Crystal  Space group  Functional  ΔHf [eV/atom]
Al4CuIr3  P4/mmm  PET-OMAD-S (machine-learned potential)  -0.75
AuSrGe3  I4mm  SOGGA  -0.47